cristobalite-type PNO (space group #24)
functional: hybrid DFT (HSE06)
mean electron effective mass: 0.78 electron masses

MgBH₅ (space group #15)
functional: GLLB-SC
mean electron effective mass: 0.69 electron masses

PbMgAsO₄F (space group #15)
functional: DFT (PBEsol)
mean electron effective mass: 1.01 electron masses

C24H16F4I2N2 (space group P-1), +2.4% uniaxial strain along [010]
functional: HSE06+D3(BJ)
remark: doubtful
mean electron effective mass: 5.49 electron masses

BiN₉ (space group #148)
functional: MVS
mean electron effective mass: 1.52 electron masses

PbZrSi₂O₇ (space group #5), on the lattice of CaZrSi2O7
functional: DFT (r2SCAN)
mean electron effective mass: 1.05 electron masses

Pb₄CdSe₃Te₂ (space group #166)
functional: hybrid DFT (HSE06)
mean electron effective mass: 0.19 electron masses

CsRbK4Cl6 (space group C2/m)
functional: BEEF-vdW
mean electron effective mass: 0.46 electron masses